Computed values

CdI2-type ferrous bromide; r2SCAN+rVV10; E_exf per unit area 13.8 meV Å⁻²